DFT results

Task: estimate the PBE+D3(BJ) result for trigonal CdHgSSe in P3m1, no. 156 (remark: without LO-TO splitting).
Answer: ω_max(Γ) 255 1/cm

Q: What does DFT-PBE give for 2H-silicon carbide in P6_3mc, no. 186 ((0001) plane strained biaxially by +1%, remaining dimensions unchanged)?
A: The energy difference ΔE with respect to the unstrained lattice is 3.744 meV per atom and the direction-averaged in-plane stress σ_ip (positive for tension) is 5.681 GPa.

Q: What does PBE+D2 give for hexagonal Sc3GaN4 in P6_3mc, no. 186?
A: The calculated direct gap E_g,dir is 0.995 eV.

Task: estimate the DFT-HSE06 result for monoclinic CuBiBr2I2 in P2/m, no. 10.
Answer: calculated direct gap E_g,dir 0.755 eV

Task: estimate the DFT-PBE result for Al2Cu in P-3m1.
Answer: mean density of states in a window of roughly ±0.2 eV centred on E_F 0.248 states/eV per atom

Q: What does DFT-PBEsol give for monoclinic CaZrCd4Sb4 in P2/m, no. 10 ((001) biaxial strain, ε = -1.5%)?
A: The cell length a is 6.893 angstrom, the cell parameter along the b axis is 4.981 angstrom, the c-axis lattice parameter is 7.597 angstrom, the density is 6.803 g/cm3, the average nearest-neighbour interatomic distance is 2.913 angstrom and the shortest center-to-vertex distance in the Cd coordination polyhedron is 2.865 angstrom.

Task: estimate the DFT-PBE result for tetragonal TaVO5 in I4mm, no. 107.
Answer: calculated direct gap E_g,dir 0.171 eV

Q: What does DFT-HSE06 give for tetragonal BaSr2Ti3O9 in P4/mmm, no. 123 (ε_[110] = +3%, uniaxial)?
A: The calculated bandgap energy is 3.1 eV.

Q: What does DFT-PBE give for tetragonal Li4CaN2 in I4_1/amd, no. 141 (remark: doubtful: it includes the strain energy of another functional's geometry)?
A: The E_form is -0.5 eV atom⁻¹.

Task: estimate the DFT-PBEsol result for a sheet of In5GaSe6 (-0.75% biaxial strain in its plane).
Answer: harmonic average of the effective mass of holes over crystal directions 3.157 m₀, energy difference ΔE with respect to the unstrained lattice 0.957 meV per atom and avg. in-plane σ_2D (tension > 0) -0.567 N/m

Q: What does DFT-PBE give for TiSi in Cmmm (+4.5% biaxial strain in the (001) plane)?
A: The wavenumber of the lowest-lying optical phonon at the Brillouin zone centre (negative if imaginary) is 120.5 1/cm.

Q: What does DFT-PBEsol give for orthorhombic SnPbGeSi in Pmm2, no. 25?
A: The mean atomic volume is 29 Å^3/atom.